Computed values

At the DFT-r2SCAN level, the (101) surface of CaMgGe (space group Pnma) shows a ΔE_ads of undissociated NH3 at the r²SCAN level of -0.90 eV.

According to DFT-r2SCAN, the (001) orthorhombic BaAl2Ge2 surface (space group #62) has a ΔE_ads of undissociated NH3 at the r²SCAN level of -0.68 eV.